## clean amorphous InGaZnO₄, Cl atom (bonded to Hf) of intact adsorbed HfCl4, coverage 0.86 × 10¹⁴ cm⁻²
HSE06 ΔSCF on r²SCAN+rVV10 geometries results
remark: not checked against measurements; one small patch, and a learned potential made the glass
chemical shift ΔEb of the chlorine 2p3/2 binding energy relative to chlorine bonded to hafnium in HfCl₄ vapour: -1.84 eV

## amorphous SiO2 with 4.1 OH per nm², carrying the product of O-H* + MoCp2H2 → O-MoH(C5H5)2* + H2, H2 adsorbed, supercell area 1.45 nm², p_gas = 10 Pa
transition-state theory on optB88-vdW//r²SCAN+rVV10 results
remark: not checked against measurements; one patch of a glass that a learned potential made; the precursor's own reaction is doubtful; the slab has a lower form
log10 of the equilibrium fractional coverage by the intact molecule at 250 °C, ignoring reactions: -7.3

## BI2 adsorbed on Mo(110) precovered with 23.2 B per nm², 1.12 nm² cell
optB88-vdW//rev-vdW-DF2 results
remark: the same calculation in rev-vdW-DF2 missed its lab check on clean surfaces
reaction energy to form it from the gases HI, BH₃ and H₂: -2.78 eV

## CH₃OH* → CH₃O* + H* on ethylbenzene-precovered Ru(0001) (1.3 molecules/nm²), 1.59 nm² cell, PhEt: ethylbenzene
harmonic transition-state theory on rev-vdW-DF2 results
remark: this method missed its lab check on clean surfaces' barriers; any barrier to entering the layer is left out
log10 of the reactive sticking coefficient at 300 °C, neglecting site blocking by the layer: -1.4

## H/Si(110), reaction SiHSiH3(g) + H* → SiH2(SiH3)* (insertion in a surface bond) at a surface Si atom, A = 1.25 nm² per surface cell
r²SCAN+rVV10 results
remark: not checked against measurements; a structure isn't fully relaxed
reaction energy relative to the separated reactants: -2.90 eV

## M-phase (P21/c) HfO₂ (1̄11) film with 3 layers of metal ions and vacuum on both sides, relaxed in-plane lattice parameters, as-cut surface areas, clean surfaces
r²SCAN+rVV10 results
remark: not checked against measurements
avg. bond length (cation layer no. 1 from the surface, top/bottom avg.): 2.095 Å
avg. bond length (cation layer no. 2 from the surface, top/bottom avg.): 2.115 Å